Q: What does r²SCAN+rVV10 give for w-ZnO with a 180° domain wall on (213̄0) (IDB*-type boundary kinked every 2½ cells, advancing by displacement of its kinks, biaxially strained by +3% in the plane normal to the polar axis) (remark: this method missed its lab check)?
A: The excess length normal to the domain wall is 6 pm.

Task: estimate the PBEsol on r²SCAN+rVV10 geometries result for a freestanding (111)-oriented Hf₀.₅Zr₀.₅O₂ thin film 5 cation layers thick, cut from the ferroelectric orthorhombic Pca2_1 phase ([001] polar axis, layer-by-layer Hf/Zr ordering, biaxial strain ε = +3%, adsorbate-free) (remark: not checked against measurements; includes the effect of the field from its faces' net charge).
Answer: surface excess energy per unit area, averaged over both sides and referenced to the equally strained crystal 1.354 J/m² and ΔE vs. unstrained bulk m-phase (P21/c) 524.9 meV per cation

Q: What does r²SCAN with HSE06 band edges give for the point defect Kᵢ in CuAu-I Ga₀.₅Al₀.₅As (ordered alloy) (remark: the carriers may be the host's own; a lower state may be missing; a further charge may be stable)?
A: The only stable charge state is 1 e.

Task: estimate the r²SCAN on r²SCAN+rVV10 geometries result for a C atom (in CO; bonded to O, and to Ru of the surface) of reacted W(CO)6 (split into C4O4W (on Al and Ru) and 2 × CO (on Ru)) on clean RuAl(110) slab (coverage 1.00 × 10¹⁴ cm⁻²) (remark: other products may be lower).
Answer: ground-state Bader charge of C 0.89 e, Bader charge of C with the core hole (hole charge included) 0.24 e and Bader electrons gained by the adsorbate upon core-hole creation (overestimates the charge transfer) 1.10

Q: What does r²SCAN give for an O atom (bonded to 1 In and 3 Zn; 3.24 Å from the defect) at interstitial H (charge +1; as a hydroxyl; nearest metals Zn at 2.2 Å, Zn at 2.5 Å, Zn at 2.5 Å, In at 2.7 Å and Zn at 3.1 Å) in amorphous In-Ga-Zn-O (In:Ga:Zn = 1:1:2) (remark: such values missed their lab check; a learned potential made the glass)?
A: The ¹⁷O quadrupole coupling C_Q (eQV_zz/h) is 0.93 MHz and the asymmetry ηQ of the quadrupole coupling tensor is 0.87.

Task: estimate the vdW-DF2 result for HfCl₄ on the TiN(111) surface passivated by 1 ML of oxygen in the next nitrogen lattice sites, a third of it O-H groups and the rest bare O (molecular adsorption, coverage 1.08 nm⁻²) (remark: an idealized termination).
Answer: length of the shortest adsorbate-to-surface Hf-O bond 2.08 angstrom

Q: What does ωB97M-V//ωB97X-D3(BJ) give for dissociative electron attachment to gas-phase InBr₂I yielding I⁻ and InBr₂ (remark: not checked against measurements)?
A: The thermochemical threshold at 0 K is -0.40 eV.

Task: estimate the GGA-PBEsol result for F at the coincidence interface of Ir(111) with Al-terminated α-Al2O3(0001) (one solute atom per 0.77 nm², matched at 3:1 surface cells, rotated by 30°, Al2O3 strained by -1.1% and -1.1%) (remark: the same calculation in r2SCAN missed its lab check; an idealized interface, with no sites tried inside the Al2O3; the cell's two interfaces act on each other across the thin layer).
Answer: change in ideal work of separation per segregant atom, Rice-Wang thermodynamic model, segregant on the Ir fracture surface (negative if embrittling) -2.35 eV

Q: What does HSE06 on r²SCAN geometries give for a Ga atom (with a share of the trapped electrons; neighbours O at 1.85, 1.90 and 1.90 Å; nearest metal Ga at 2.58 Å; 1.67 Å from the defect) at an O vacancy (charge 0; the missing O was bonded to 3 Ga; nearest metals Ga at 1.5 Å, Ga at 1.7 Å, Ga at 2.2 Å, Ga at 3.3 Å and Ga at 3.5 Å) in Ga₂O₃ in the amorphous state (remark: such values missed their lab check; a learned potential made the glass)?
A: The NQCC C_Q for Ga-71 is 17.3 MHz and the asymmetry ηQ of the quadrupole coupling tensor is 0.79.

Task: estimate the B2GP-PLYP-D3(BJ)//ωB97X-D3(BJ) result for the gas-phase dissociative electron attachment e⁻ + TeCl(NMe2) → Te(NMe2)⁻ + Cl (remark: not checked against measurements).
Answer: thermochemical threshold at 0 K 1.13 eV

Task: estimate the RPBE//rev-vdW-DF2 result for the reaction (MeCp)* → cyclo[C(CH2)CHCHCHCH]* + H* on Ru(0001).
Answer: energy barrier for the surface reaction from the adsorbed initial state 0.35 eV

Task: estimate the r²SCAN result for Cl on O's site in amorphous InGaZnO4 (cooled at 270 K/ps) (charge -1, as a chloride ion, with two electrons trapped near it, with Cl bonded to Zn at 2.28 Å, Zn at 2.55 Å, In at 2.76 Å) (remark: a learned potential made the glass).
Answer: largest harmonic vibrational wavenumber with only the defect atoms free to move 250 cm-1 and Bader charge on that Cl atom -0.67 e